Simulation summary

Calculations on C incorporated on the Al sublattice in Al3GaP4 [No. 215] (ordered phase of the alloy) with r2SCAN yield a distance from the C atom to its nearest neighbour, P (charge +1) of 1.98 Å, a displacement of the C atom from the lattice site (charge +1) of 0.02 Å, a distance from the C atom to its nearest neighbour, P (charge 0) of 1.88 Å, a displacement of the C atom from the lattice site (charge 0) of 0.46 Å, a distance from the C atom to its nearest neighbour, P (charge -1) of 1.83 Å and a displacement of the C atom from the lattice site (charge -1) of 0.82 Å.